[RPBE//r2SCAN+rVV10] clean Si(001)-2×1, reaction AsH3(g) → AsH2* + H* (dissociative adsorption) at facing atoms of two dimer rows (bare Si and bare Si), 2.36 nm² cell (remark: not checked against measurements): adsorption energy prior to reaction, negative for binding = -0.43 eV
[r2SCAN+rVV10] monoclinic Hf0.5Zr0.5O2 (P21/c), coherent with the (011) plane of the polar phase at -1% biaxial strain, in its own most stable orientation, one SQS supercell (Hf16Zr16O64): volume per cation = 35.68 Å³, average biaxial film stress σf (compressive negative) = 7.5 GPa
[r2SCAN] interstitial H at the Σ3 (111)[1-10] symmetric tilt grain boundary in fluorite NiSi2, one solute atom per 0.88 nm² (remark: not checked against measurements): most negative segregation energy from an interstitial site in bulk NiSi2 (negative if segregation is favoured) = -1.59 eV
[r2SCAN+rVV10] a-TiO2, one He atom, bottleneck geometry for a single cell: centre to nearest atom of the empty glass 1.87 Å, ring composition 4 Ti and 4 O, shortest guest–glass separation He···O 2.00 Å (remark: not checked against measurements; a learned potential made the glass): bottleneck energy of the easiest permeation path through the glass, relative to the permeant in vacuum = 1.28 eV, energy barrier for diffusion along the easiest path through the glass (highest point minus lowest-energy site) = 1.13 eV, zero-point energy correction to the permeation barrier = 0.09 eV
[r2SCAN] N on O's site in amorphous In-Ga-Zn oxide (In:Ga:Zn = 1:1:2), at an O site originally bonded to Ga at 1.92 Å, Zn at 1.94 Å, Zn at 2.03 Å, In at 2.20 Å (remark: a learned potential made the glass; not checked against measurements, and a related check on crystals missed; one site in one model): trap level Et − Ev (+1/−1) = 0.59 eV
[PBEsol on rescaled r2SCAN geometries] Ta2C (P-3m1), H trapped at a vacancy of Ta, H next to 3 Ta, including the vacancy's formation, H taken from H2 gas, removed Ta referred to the pure element (remark: not checked against measurements): energy of solution ΔE_sol (ZPE not included) = 4.48 eV, zero-point-corrected dissolution energy (zero-point term from r²SCAN) = 4.55 eV
[PBEsol] polar Pca2₁ phase of ZrO2 with 3.12 cat.% Sr and compensating vacancies on 1.56% of O sites, film orientation (001), biaxial strain -2%, one Zr31SrO63 SQS, switching path: uniform, via tetragonal (remark: the same calculation in r2SCAN+rVV10 missed its lab check; real films switch at far lower fields): theoretical intrinsic coercivity from the steepest slope of the polarization-reversal path, forward = 8.5 MV/cm, intrinsic Ec from the steepest slope of the path (backward) = 5.4 MV/cm
[PBE0-D3(BJ)//ωB97X-D3(BJ)] gas-phase dissociative ionization e⁻ + InMe(NEt2) → In(NEt2) + CH3⁺ + 2 e⁻ (remark: not checked against measurements): minimum energy thermochemically required for the reaction at 0 K = 10.76 eV
[transition-state theory on r2SCAN+rVV10] amorphous HfO2 film surface with an areal OH density of 6.7/nm², HfCl4 adsorbed on a full inhibitor layer of 2,2,6,6-tetramethyl-3,5-heptanedione (enol) (bound by Hthd + OH* → C11H19O2* + H2O; 1.7 per nm²), lateral cell area 1.19 nm², under 10 Pa of gas (remark: not checked against measurements; one patch of a glass that a learned potential made; with estimated vibrations): log10 of the equilibrium fractional coverage by the intact molecule at 250 °C, ignoring reactions = -9.3
[PBE0-D3(BJ)] gas-phase reaction Al(CH3CH(CH2)CH3)3 → AlH(CH3CH(CH2)CH3)2 + CH3C(CH2)CH3 (remark: the same calculation in ωB97M-V missed its lab check on main-group barriers; the saddle lies below the separated products): activation enthalpy ΔH‡ at 298 K, one step = 99.1 kJ/mol, entropy of activation at 298 K and 1 bar for a single step = 1 J/(mol K)
[RPBE + defect scattering theory] NiAl intermetallic (Pm-3m, cubic), Re-for-Al substitution (Re_Al) (remark: not checked against measurements; it's magnetic in only some functionals): residual resistivity per atomic percent in the dilute limit = 21.1 μΩ cm per at.%
[r2SCAN+rVV10] Rh adatom on freestanding pristine 1H-MoS2 monolayer, biaxially stretched by 6%, adsorption site, 81-atom periodic sheet: HOMO energy relative to the vacuum level on the atom's side = -5.57 eV, ε_LUMO relative to E_vac on the atom's side = -5.32 eV
[PBE0-D3(BJ)//ωB97X-D3(BJ)] gaseous Rh(Me-amd)⁺, doublet, cation of: (N,N'-dimethylacetamidinato)rhodium: electronic energy difference E(quartet) − E(doublet) = 0.40 eV
[rev-vdW-DF2] *NHNH → *NHN + *H over Mo(110): N-H bond length in the transition state (breaking bond) = 1.43 angstrom, magnitude of the imaginary frequency at the transition state in the rigid-slab approximation = 1324 cm^-1, net Bader charge of the adsorbate at the transition state = -1.19 e, ZPE correction to the forward barrier = -0.20 eV
[RPBE//r2SCAN+rVV10] bare wurtzite ZnO(10-10), etch step COF2(g) → COF (on 1 O and 1 Zn) + F (on 2 Zn) (COF2 breaking its C-F bond), 1.34 nm² cell (remark: not checked against measurements): ΔE_rxn from isolated reactants to product = -1.59 eV
[r2SCAN] monoclinic Ga2O3, As-for-Ga substitution (As_Ga), charge +2, on the Ga site with 4 O at 1.84 to 1.87 Å, atom: O with 1 As at 1.71 Å and 2 Ga at 1.93 to 2.13 Å, 1.7 Å from the defect: ground-state Bader charge of O = -1.21 e, Bader charge difference Δq of O (defective minus pristine crystal) = 0.09 e
[r2SCAN] amorphous InGaZnO4 quenched at 270 K/ps, O atom (of a hydroxyl; neighbours Ga at 1.92 Å (which has 4 O), Zn at 2.17 Å (4 O), In at 2.19 Å (6 O); H at 0.989 Å; 0.99 Å from the defect) at interstitial H (charge +1; as a hydroxyl; nearest metals Ga at 2.4 Å, Zn at 2.6 Å, Ga at 2.6 Å, In at 2.7 Å and In at 2.7 Å) (remark: not checked against measurements; a learned potential made the glass; without the cell's charged background, about 0.2 eV higher per unit of positive charge; with the core hole its sign may differ): initial-state contribution to the O 1s binding energy shift from the average over O atoms in the defect-free film = 1.13 eV, initial-state ΔBE(O 1s) vs. the same atom without the defect = 1.54 eV
[rev-vdW-DF2] the reaction WOF3* → WF3* + O* on W(110) (remark: this method puts whole depositions too far uphill): reaction energy with each species adsorbed separately = -0.46 eV
[HSE06 ΔSCF on r2SCAN+rVV10 geometries] hydrogen-passivated Si0.5Ge0.5(100)-2×1 surface (one H on each dimer atom), surface Si atom (bonded to H, Si and Ge, and to Cl of the adsorbate; level with the adsorbate-free surface's top heavy atom) beside reacted GeCl4 (split into Cl3Ge (on Ge) and Cl (on Si)), coverage 0.82 × 10¹⁴ cm⁻² (remark: its lab check passed, but had no case like this; one random arrangement of the alloy; other products may be lower): silicon 2p3/2 ionisation energy referred to the adsorbate-free surface's vacuum level after calibration against a single measured line = 105.05 eV, ΔEB(Si 2p3/2) relative to the substrate line = 1.05 eV
[r2SCAN+rVV10] w-AlN:Gd with Gd at 16.7% of cation sites, (0001) film, +1% epitaxial strain, one Al40Gd8N48 SQS supercell: mean Z*⊥(Al), perpendicular to c = 2.60 e, mean c-axis Born effective charge of Al = 2.72 e, mean Z*⊥(Gd), perpendicular to c = 3.19 e, mean c-axis Born effective charge of Gd = 3.45 e, mean Z*⊥(N), perpendicular to c = -2.70 e, mean c-axis Born effective charge of N = -2.84 e
[ωB97M-V//ωB97X-D3(BJ)] gas-phase dissociation SiBr(NMe2)3 → Si(NMe2)3 + Br (remark: not checked against measurements): D_0 = 4.41 eV
[r2SCAN with spin–orbit coupling + Boltzmann transport with a constant mean free path] yttrium gallium carbide Y3GaC (Pm-3m, cubic), r2SCAN-optimized geometry (remark: the same calculation in r2SCAN missed its lab check; its Fermi surface is small, so slight doping could change this greatly): apparent carrier conc. n_Hall at 295 K (from magnitude of avg. RH) = 0.0325 ×10²² cm⁻³, ratio of Hall mobility to mean free path (in nm) at 295 K = 6.29 cm²/Vs
[r2SCAN+rVV10] (Be, H) co-doped anatase TiO2 (1 Be_Ti + 2 H_i in 16 f.u.), stress-free P1 structure, lowest-energy arrangement identified (remark: not checked against measurements): shortest lattice parameter = 3.771 angstrom, intermediate lattice parameter = 3.786 angstrom, longest unit-cell edge = 9.532 angstrom, formula unit volume Vfu = 34.01 Å³, maximum atomic offset with respect to the ideal structure = 1.00 angstrom
[r2SCAN + T-matrix and Boltzmann transport] 3C-SiC (F-43m, cubic), Mo-for-Si substitution (Mo_Si), 1×10^20 uncharged defects per cm³, each with 2 unpaired electrons (remark: this method missed its lab check; leaves out scattering by the defect's spin or reorientation; may not be converged in the phonon mesh): phonon thermal conductivity at 300 K with mean free paths limited to 20 nm by boundary scattering = 30.7 W/m·K, phonon thermal conductivity at 300 K with mean free paths limited to 100 nm by boundary scattering = 68.0 W/m·K, phonon thermal conductivity at 300 K with mean free paths limited to 1000 nm by boundary scattering = 110 W/m·K
[ωB97M-V/SMD//B3LYP-D4] aqueous SiH2(SiH3)-SiH3 + H2O reaction assisted by NH3 (Si–Si cleavage in a cluster model of silicon), 3 added explicit waters, c(etchant) = 1 mol/L, along the associative path (remark: this method missed its lab check): gas-phase ΔEel part of the activation Gibbs energy at 25 °C = 68.4 kJ/mol, implicit solvation contribution to the free energy barrier at 25 °C = -44.5 kJ/mol, zero-point energy contribution to the Gibbs free energy of activation at 25 °C = 8.2 kJ/mol, thermal enthalpy term ΔH‡_therm of the Gibbs energy of activation at 25 °C = -0.7 kJ/mol, −TΔ‡S (25 °C) = 53.7 kJ/mol
[PBE0-D3(BJ)/SMD//B3LYP-D4] the aqueous cleavage of the Si-O bond of SiF-O at a corner of the cage Si4O6, whose other corners bear H (a cluster model of SiO2) by H3PO4, 3 further explicit waters, etchant at 1 mol/L, associative path (remark: this method missed its lab check): Gibbs free energy of the fourth transition state (Si-O bond cleavage) relative to the separated reactants at 25 °C = 26.4 kJ/mol, G_rel of the product complex (25 °C, reference: infinitely separated reactants) = -68.6 kJ/mol
[r2SCAN+rVV10] NiCp2 adsorbed on Ru(0001), with a quarter layer of O in hcp hollows (2×2), coverage 0.99 per nm², intact (remark: partly dissociated, with a bond stretched by over 18%): Bader charge on the adsorbate (net, positive for electron loss) = 0.18 e, adsorbate-induced work-function shift, Δφ = -1.29 eV, magnitude of the net Hirshfeld spin moment on the adsorbate = 1.19 μ_B
[rev-vdW-DF2] Pd_Mo defect in a free-standing 2H-MoSe2 monolayer: thermodynamically stable charge state with the Fermi level at mid-gap = 0.00 e
[RPBE + a Boltzmann size-effect model] B20 AlPd, no grain boundaries, completely diffuse surface scattering, orientation average (remark: not checked against measurements; its bulk resistivity comes from a calculation that missed its lab check; leaves out conduction by topological surface states): thin-film resistivity at 295 K and 5 nm thickness = 30.8 μΩ-cm, thin-film resistivity at 295 K and 10 nm thickness = 22.6 μΩ-cm, thin-film resistivity at 295 K and 20 nm thickness = 18.2 μΩ-cm, thin-film resistivity at 295 K and 50 nm thickness = 15.4 μΩ-cm
[transition-state theory on rev-vdW-DF2//r2SCAN+rVV10] hydroxylated monoclinic ZrO2(-111), with 4.5 bridging OH per nm², carrying the product of Mo(CO)6 → Mo(CO)5* + CO, reaction Mo(CO)5* + H2 → Mo(CO)4(H2)* + CO, lateral cell area 1.33 nm², under 10 Pa of gas (remark: not checked against measurements; the ligand could probably leave far faster unaided): log10 of the net rate per site in s⁻¹ at 150 °C, for this reaction in the absence of competing ones = -8.3, log10 of the net rate per site in s⁻¹ at 250 °C, for this reaction in the absence of competing ones = -5.9, log10 of the net rate per site in s⁻¹ at 350 °C, for this reaction in the absence of competing ones = -4.2, log10 of the net rate per site in s⁻¹ at 450 °C, for this reaction in the absence of competing ones = -3.0
[CCSD(T)//ωB97X-D3(BJ)] gas-phase bond fission of WFCl2 yielding WFCl + Cl (remark: not checked against measurements; includes a large, rough spin-orbit shift; a ground state's spin is unsure): D_0 = 4.15 eV
[PBE0-D3(BJ)//ωB97X-D3(BJ)] gas-phase negative ion formation via e⁻ + ZnCl(O2CH) → Zn(O2CH) + Cl⁻ (remark: not checked against measurements): minimum energy thermochemically required for the reaction at 0 K = 0.81 eV